Simulation summary

HISS predicts that an O-site vacancy paired with an O-site vacancy in α-quartz SiO2 (total magnetization (μB): 1 for q = +3, 0 for q = +2, metastable minimum for q = +2) (remark: one charge is never the lowest (negative U); an unsure charge correction; one vibration describes it poorly; such barriers missed their lab check, and real ones can be far lower) has a Marcus barrier for electron capture in charge state +3 of 1.53 eV, a classical hole capture barrier at charge +2 from the configuration coordinate diagram of 0.17 eV and a ΔEb for h⁺ capture (Marcus), initial charge state +2 of 0.01 eV.
HSE06 hybrid DFT gives S on the O site paired with an O-site vacancy in m-HfO2 (O sites with 3 Hf ligands, mean bond length 2.08 Å, and 3 Hf ligands, mean bond length 2.08 Å, net spin moment 0 μB when the charge is +2 and 1 μB when it is +1, metastable geometry at charge +1) (remark: it has rearranged away from the named sites; such barriers missed their lab check, and real ones can be far lower) a Marcus barrier for electron capture in charge state +2 of 0.02 eV.